Within EAM (force field), Co3Ni7 (space group Amm2) (+2% uniaxial strain along [100]) is found to have a volume of 12 Å³ per atom.

Ta5Nb2 (space group I4/mmm) (-4.5% biaxial strain in the (001) plane) was studied in rMS-RPBEl (remark: doubtful: the average over energy may be far from the value at the Fermi level itself, and can even change the other way), where its density of states within about 0.2 eV of the Fermi level equals 1.334 states/eV per atom.

ordered SnTe0.25S1.75 (space group P3m1) was studied in r²SCAN+D3(BJ), where its lowest optical phonon at the zone centre (negative if imaginary) equals 69.88 cm⁻¹.

Within vdW-DF-cx, TiNi6Si (space group P4/mmm) is found to have a density of states within about 0.2 eV of the Fermi level of 0.385 states/eV per atom.

Within r2SCAN meta-GGA, ordered CdS0.8Se0.2 (space group I4/m) (-2% uniaxial strain along [001]) is found to have a volume of 21 Å³ per atom.

Within DFT-LDA, Hg7Ag2 (space group P-31m) is found to have a density of states within about 0.2 eV of the Fermi level of 0.322 states/eV per atom.

Co7Ag (space group P-6m2) was studied in DFT (PBEsol), where its net moment equals 1.4 μB per atom.

Within WC, Lu2SSe2 (space group Immm) is found to have an energy of formation of -1.9 eV per atom.